When ScB₃P₄ (space group R3m, no. 160) (at 3 GPa) is calculated with BLYP, the mean atomic volume is 15 Å^3/atom.
When ordered InSe₀.₅S₀.₅ (space group P3̄m1, no. 164) is calculated with MACE-MPA-0+D3(BJ) (machine-learned potential), the Voigt–Reuss–Hill shear modulus is 16.52 GPa, the aggregate Young's modulus Y (VRH) is 42.49 GPa, the elastic constant C11 is 73.66 GPa, the elastic constant C12 is 27.66 GPa, the elastic constant C13 is 12.64 GPa and the elastic constant C33 is 52.85 GPa.